First-principles data

crystal, system, theory, remark, result
amorphous InGaZnO4, "Ga atom (with a share of the trapped electrons; neighbours O at 1.85, 1.93 and 1.97 Å; nearest metal Zn at 2.42 Å; 1.53 Å from the defect) at an O vacancy (charge 0; the missing O was bonded to 1 Ga and 3 Zn; nearest metals Ga at 1.5 Å, Zn at 1.5 Å, Zn at 2.6 Å, Zn at 2.7 Å and Ga at 3.6 Å)", HSE06 ΔSCF on r2SCAN geometries, not checked against measurements; a learned potential made the glass, Ga 2p core-level binding energy shift relative to the Ga average in the defect-free film -0.29 eV
"methylated amorphous SiO2 (a model of SiOCH), with 2.8 Si-CH3 and 1.4 OH per nm²", "reaction C2F3O2* + H2 → CF3COOH + H* at a full inhibitor layer of CF3COOH (bound by CF3COOH + OH* → C2O2F3* + H2O; 0.7 per nm²), 1.45 nm² cell, gas at 10 Pa", transition-state theory on r2SCAN+rVV10, this method missed its lab check on layers' densities and losses; one patch of a glass that a learned potential made; the slab may have a lower form, "Arrhenius E_a of the reaction from the adsorbed state at 250 °C 1.81 eV; log10 A (s⁻¹), reaction from the adsorbed state, 250 °C 9.1; log10 of the forward rate constant from the adsorbed state (s⁻¹) at 250 °C -8.4; base-10 logarithm of the reverse rate coefficient in s⁻¹ at 250 °C 2.8; log10 of the probability of reaction per gas-surface collision at 250 °C -20.5"